DFT results

rev-vdW-DF2 predicts that hfac adsorbed on Ir(100) (hfac: hexafluoroacetylacetonate) (remark: this method missed its lab check) has an E$_{f}$ (vs. H$_{2}$O(g), CH$_{4}$(g), HF(g), H$_{2}$(g)) of 7.82 eV.
r²SCAN+rVV10//rev-vdW-DF2 predicts that Rh(C2H4)Cp adsorbed on Rh(100) (remark: the same calculation in rev-vdW-DF2 missed its lab check; a bond is so stretched that an adsorbate may be little more than its pieces; a pose with a barely broken bond is lower; some starts fell apart, so it may be short-lived) has a formation energy E$_{f}$ with respect to solid rhodium and gaseous CH$_{4}$ and H$_{2}$ of 5.47 eV.
optB88-vdW//rev-vdW-DF2 gives NH2NH adsorbed on Ru(10-15) precovered with 1.2 chd per nm² (1.69 nm² cell, chd: 1,3-cyclohexadiene) (remark: the same calculation in rev-vdW-DF2 missed its lab check on clean surfaces) a formation energy with NH$_{3}$(g) and H$_{2}$(g) as reference states of 0.13 eV.
rev-vdW-DF2 predicts that CH$_{3}$CCH$_{3}$ on the Al-terminated (100) surface of NiAl (remark: this method missed its lab check) has a formation energy with CH$_{4}$(g) and H$_{2}$(g) as reference states of 1.55 eV.
r²SCAN predicts that interstitial O near the interfaces of SiO$_{2}$ on 4H-SiC(0001) and (000-1) (2.2 Å into the 4H-SiC from interface 2, the C face, (000-1), of 4H-SiC against SiO2, bonded to 3 Si at charge +2, bonded to 1 C + 2 Si at charge -2, Fermi level at the VBM of 4H-SiC, against O2 molecules) (remark: one site in one model; includes a wider rearrangement of the stack; involves a charge that breaks a bond of the interface's own; the defect moves or rebonds away from this site; its depth differs with its charge; not checked against measurements) has an E^f (q = +1) of -1.73 eV.
RPBE//rev-vdW-DF2 predicts that Al(CH3CH(CH2)CH3)(Me-amd) adsorbed on Al/Cu-terminated η2-CuAl(001) (axes b < c < a) (Me-amd: N,N'-dimethylacetamidinate) (remark: the same calculation in rev-vdW-DF2 missed its lab check) has a ΔE$_{form}$ (ref. Al(s), CH$_{4}$(g), NH$_{3}$(g), H$_{2}$(g)) of 7.10 eV.